- amorphous Si–Sb–Te–Se (19 at.% Si, 6 at.% Sb, 51.8 at.% Te and 23.2 at.% Se): a learned potential density ρ 4.536 g/cm³, number density 28.148 atoms/nm³, mean coordination number 2.540